Computed values

r2SCAN run on NaBeH3 (space group P2_1/c, #14) finished: d_NN(Be–H) = 1.40 Å, d_NN(Na–H) = 2.19 Å
r2SCAN run on cubic BaPbO3 (space group Pm-3m, #221) finished: abs. cross section per particle volume (small sphere in water, 400–700 nm) = 6.4 μm²/μm³, abs. cross section per particle volume (small sphere in water, 700–1350 nm) = 4.7 μm²/μm³
r²SCAN+rVV10 run on La4SbS3 (space group Pmmm, #47) finished: ε′(633 nm) = 1.9, ε″(633 nm) = 3.1
r²SCAN shifted to the HSE06 gap run on Y6ZnGe2S14 (space group P3, #143) finished: long-wavelength index of refraction = 2.56, electronic dielectric constant = 6.55, n at 589 nm = 2.71, Δn(λ → ∞) = 0.035, double refraction for 589 nm light = 0.042, Abbe's number = 14
r2SCAN run on BaMgGaAl2 (space group Imm2) finished: reflectance at 450 nm = 58 %, reflectance at 550 nm = 54 %, reflectance at 633 nm = 55 %, reflectance at 650 nm = 55 %
r2SCAN run on Sc6Sb3As2Se (space group C2/m, #12) finished: ρλ along the worst axis = 35.8 ×10⁻¹⁶ Ω m²
r2SCAN run on CeAm3O8 (space group R-3m) finished: on-site magnetic moment m_Ce = 0.07 Bohr magnetons
r²SCAN shifted to the HSE06 gap run on NaAgPdF6 (space group P-31c, #163) finished: long-wavelength index of refraction = 2.11, electronic dielectric constant = 4.46, n at 589 nm = 2.78, Δn(λ → ∞) = 0.019, double refraction for 589 nm light = 0.153, photon energy hν at the 1 per micron onset of direct absorption = 2.33 eV
r2SCAN run on Pm2UO6 (space group Immm) finished: CBM effective mass = 4.10 m_0
r²SCAN+rVV10 run on BaSrAgBi (space group F-43m, #216) finished: compression modulus = 33 GPa
r²SCAN+U run on YAcNpO6 (space group P-31c, #163) finished: volume = 16.6 Å^3/atom
r2SCAN run on CuSeO4 (space group P2_1/m, #11) finished: V_zz at the Cu nucleus = -17.4 ×10²¹ V/m², electric field gradient asymmetry η at the copper nucleus = 0.32, Cu NQCC (absolute value) = 92.8 MHz, highest Cu NQR frequency = 47.2 MHz, V_zz at the Se nucleus = -5.43 ×10²¹ V/m², electric field gradient asymmetry η at the selenium nucleus = 0.50
r²SCAN+rVV10 run on TlCuScBr6 (space group C2, #5) finished: d_NN(Cu–Br) = 2.41 Å, d_NN(Sc–Br) = 2.60 Å, d_NN(Tl–Br) = 3.19 Å
r2SCAN run on SrAgAuGa2 (space group Imm2, #44) finished: Fermi-level density of states = 0.33 per eV per atom
r2SCAN run on YBi2O4Br (space group P4/mmm, #123) finished: V_zz at the Y nucleus = -2.01 ×10²¹ V/m², electric field gradient asymmetry η at the yttrium nucleus = 0.00, V_zz at the Bi nucleus = -23.3 ×10²¹ V/m², electric field gradient asymmetry η at the bismuth nucleus = 0.00, Bi NQCC (absolute value) = 238 MHz, highest Bi NQR frequency = 39.7 MHz
r2SCAN run on Pd8AuBi2 (space group Imm2, #44) finished: shortest Pd–Pd distance = 2.65 Å, d_NN(Pd–Bi) = 2.73 Å, d_NN(Pd–Au) = 2.78 Å